First-principles data

According to AM05, Sr3NbSn2O9 [P-3m1] (same cell size and shape as Ba3NbSn2O9) has a theoretical band gap of 0.00 eV.
According to DD-PBE0+SOC, RbCsZn2As2 [P-3m1] has a theoretical band gap of 0.74 eV.
According to HSE06, AlBP2 [P3m1] has a theoretical band gap of 1.25 eV.
According to r2SCANh, Hg2Mg4SeTe5 [P3m1] (+0.8% uniaxial strain along [11-20]) has a theoretical band gap of 0.73 eV.
According to HSE06, Al2B3N5 [I-4m2] (-1% (100) biaxial strain) has a theoretical band gap of 3.75 eV.
According to PBEsol+SOC, IrPt [Pmma] has a theoretical band gap of 0.00 eV.
At the HISS level, C4O6 [P21/c] (under an applied pressure of 8 GPa) shows a theoretical band gap of 5.70 eV.
At the HSEsol+SOC level, CsKAuAs [Ama2] (same cell size and shape as RbKAuAs) shows a theoretical band gap of 1.49 eV.